Calculated properties

vdW-DF3-opt2 predicts that C6H3F3 (C2/c) has a calculated band gap Eg of 4.45 eV. optB88-vdW predicts that dimanganese nitride (Pbcn) (ferromagnetic (100) planes stacked antiferromagnetically) has a calculated band gap Eg of 0.00 eV. DFT (PBEsol) predicts that HgCd3S4 (R3m) (fixed HgZn3S4 cell) has a calculated band gap Eg of 0.73 eV. B1WC predicts that Ba4CaO5 (I4/m) (fixed Sr4CaO5 cell) has a calculated band gap Eg of 3.19 eV.